At the r2SCAN+rVV10 level, I4 K1 Li1 Sr1 (space group P2₁/m) shows an average Bader volume of K of 23.6 Å3, an average Bader volume of Li of 3.8 Å3, an average Bader volume of Sr of 21.2 Å3 and an average Bader volume of I of 55.2 Å3.
According to r2SCAN, Ba1 Ca1 In2 Rh1 (space group P4/mmm) has a modulus of the calcium nuclear quadrupole coupling e²Qq/h of 5.58 MHz, a position of the highest-frequency peak in the calcium NQR spectrum of 1.20 MHz, a zz component of the Rh electric-field-gradient tensor in its principal axis system of 8.56 ×10²¹ V/m², a quadrupole asymmetry parameter for rhodium of 0.00, a zz component of the In electric-field-gradient tensor in its principal axis system of -26.3 ×10²¹ V/m² and a quadrupole asymmetry parameter for indium of 0.77.
According to r2SCAN, Ca6 H1 I2 N3 (space group P-3m1) has an effective mass of electrons in the (001) plane of 1.1 mₑ and a c-axis electron effective mass of 2.3 mₑ.
According to r2SCAN, La2PdSi (space group Amm2) has an electronic density of states at the Fermi level N(E_F) of 0.48 per eV per atom.